With r²SCAN ΔSCF on r²SCAN+rVV10 geometries, we obtain for a surface Co atom (bonded to 9 Co, and to C of the adsorbate; level with the adsorbate-free surface's top heavy atom; one of 2 alike) beside intact adsorbed C2H4 on adsorbate-free Co (0001) facet (coverage 1.19 per nm²) (remark: about the mean of a spin-split line) a Co 2p3/2 BE shift from the substrate signal of -0.08 eV, a Co 2p3/2 initial-state shift vs. the substrate line of -0.16 eV and a ΔBE_final(Co 2p3/2) vs. substrate peak of 0.08 eV.